Calculated properties

Calculations on Ag3 Sb3 Sc1 Se8 (R-3m, no. 166) with r2SCAN meta-GGA yield a selenium 4p occupation number per atom of 4.6 and a normalized first moment of the occupied Se 4p projected density of states about E$_F$ of -2.98 eV. With r²SCAN+rVV10 shifted to the HSE06 gap, we obtain for Cs1 K1 Sb2 Sn2 (P3m1, no. 156) a calculated absorption onset energy minus bandgap of 0.34 eV, a threshold energy for direct absorption of 10 per micrometer of 1.89 eV, a direct absorption coefficient at 589 nm of 21 per μm and a theoretical maximum power conversion efficiency of a 0.5 μm thick solar cell from direct absorption of 17.4 %. With r²SCAN+rVV10, we obtain for Se3 Ta1 Te1 W1 (Pm, no. 6) a total magnetic moment per atom of 0.00 μB per atom. Calculations on Al4 Co1 Fe2 (I4/mmm, no. 139) with r2SCAN meta-GGA yield a cell volume per atom of 13.5 Å³/atom. Calculations on Mg2Pd2Zn3 (C2/m) with r2SCAN meta-GGA yield a stiffness coefficient c$_{44}$ of 81.8 GPa, a stiffness coefficient c$_{55}$ of 45.8 GPa, a stiffness coefficient c$_{66}$ of 56.5 GPa, a stiffness coefficient c$_{15}$ of -8.1 GPa, a stiffness coefficient c$_{25}$ of -18.4 GPa and a stiffness coefficient c$_{35}$ of 26.2 GPa. With r²SCAN+rVV10, we obtain for orthorhombic germanium monosulfide (Pnma, no. 62) an avg. Bader charge (Ge) of 0.86 e and an avg. Bader charge (S) of -0.86 e. Calculations on Cs2CaCdBi2 (P-4m2) with r²SCAN+rVV10 yield an average volume of cesium atoms by Bader partitioning of 43.0 Å^3, an average volume of calcium atoms by Bader partitioning of 16.1 Å^3, an average volume of cadmium atoms by Bader partitioning of 29.3 Å^3 and an average volume of bismuth atoms by Bader partitioning of 54.7 Å^3. Calculations on InTe (R-3m) with r²SCAN+rVV10 yield a normalized first moment of the occupied Te 5p projected density of states about the VBM of -2.78 eV. Calculations on CaAu2SiTe4 (I222) with r²SCAN+rVV10 yield an effective mass of electrons of 0.38 m_0. Calculations on Ag3 Al2 Ga1 (P2$_1$/m, no. 11) with r2SCAN meta-GGA yield a bandwidth of hyperbolic dispersion of 0.00 eV and an average interband ε₂ between 800 and 2500 nm of 61. Calculations on Sr6RhIr (Amm2) with r²SCAN+rVV10 yield a rhodium 4d occupation number per atom of 9.1, a normalized first moment of the occupied Rh 4d projected density of states about E$_F$ of -1.56 eV, an iridium 5d occupation number per atom of 8.9 and a normalized first moment of the occupied Ir 5d projected density of states about E$_F$ of -1.70 eV. With r2SCAN meta-GGA, we obtain for Cu1 Ga4 Ir3 La2 (P-4m2, no. 115) a compression modulus of 130 GPa. Calculations on C4H8BrNO2 (P212121) with r²SCAN+rVV10 yield an electron effective mass for density of states calculations of 6.8 m_0, a CB effective density of states at 300 K of 4.4e+20 per cm³, an energy difference between the first and second conduction bands of 0.00 eV, a m$_h$ of 10 m_0, a hole density-of-states effective mass of 9.7 m_0 and a N$_V$ (300 K) of 7.6e+20 per cm³. With r2SCAN meta-GGA, we obtain for Mo8 Nb3 Ta1 (Immm, no. 71) an imaginary part of the interband dielectric function at 0.5 eV of 45, an imaginary part of the interband dielectric function at 0.75 eV of 45, an imaginary part of the interband dielectric function at 1 eV of 44, an imaginary part of the interband dielectric function at 1.25 eV of 38, an imaginary part of the interband dielectric function at 1.5 eV of 32 and an imaginary part of the interband dielectric function at 2 eV of 25. Calculations on Ga2 Nb1 Rh5 Y2 (P4/mbm, no. 127) with r2SCAN meta-GGA yield an Y 4d partial density of states at the Fermi level per eV per Y atom of 0.25, a Nb 4d partial density of states at the Fermi level per eV per Nb atom of 0.41, a Rh 4d partial density of states at the Fermi level per eV per Rh atom of 0.37, a Ga 4s partial density of states at the Fermi level per eV per Ga atom of 0.047 and a Ga 4p partial density of states at the Fermi level per eV per Ga atom of 0.21. Calculations on CBrF$_3$ (bromotrifluoromethane) (P2$_1$/c, no. 14) with r²SCAN+rVV10 yield a calculated band-gap energy of 5.38 eV.